First-principles data

According to r2SCAN meta-GGA, tetragonal ordered MgGa<sub>4.5</sub>Al<sub>0.5</sub> (P4/mmm) has a shear modulus of 13.1 GPa, a Young modulus of 36.5 GPa, a Poisson coefficient of 0.40, a crystallographic density D<sub>x</sub> of 5.52 g/cm³, a K of 60.0 GPa and a universal elastic anisotropy (A<sub>U</sub>) of 0.08.